DFT results

Task: estimate the r2SCAN on r2SCAN+rVV10 geometries result for reacted CF3COOH (split into C2F3O2 (on Mo) and H (on Mo)) on 0.5 ML O(3-fold hollow)/Mo(110)-(2×1) (areal coverage of 0.89 per square nanometer) (remark: other products may be lower).
Answer: work function Φ of the adsorbate/substrate system 5.49 eV

Q: What does r2SCAN on r2SCAN+rVV10 geometries give for intact adsorbed CpH on clean RuAl(110) slab (areal coverage of 1.00 per square nanometer)?
A: The work function Φ of the adsorbate/substrate system is 4.11 eV.

Task: estimate the r2SCAN on r2SCAN+rVV10 geometries result for intact adsorbed TaF5 on (2×2)-O_hcp/Ru(0001) at θ_O = 0.25 (areal coverage of 0.99 per square nanometer).
Answer: work function Φ of the adsorbate/substrate system 5.89 eV

Task: estimate the r2SCAN on r2SCAN+rVV10 geometries result for intact adsorbed BCl3 on bare Cu(111) slab (areal coverage of 1.14 per square nanometer).
Answer: work function Φ of the adsorbate/substrate system 4.87 eV

Q: What does r2SCAN on r2SCAN+rVV10 geometries give for intact adsorbed Hf(NMe2)4 on Ir(111), with a quarter layer of O in fcc hollows (2×2) (coverage 0.98 per nm²)?
A: The work function Φ of the adsorbate/substrate system is 4.16 eV.